Compound & Method & Remark & H(products) − H(reactants) at 298 K [kJ mol⁻¹] \\
\hline
protonolysis reaction PtClF(CO)$_{2}$(g) + HF(g) → PtF$_{2}$(CO)$_{2}$(g) + HCl(g) & CCSD(T)//ωB97X-D3(BJ) & the same calculation in ωB97M-V missed its lab check on transition metals' reaction enthalpies & 68.8 \\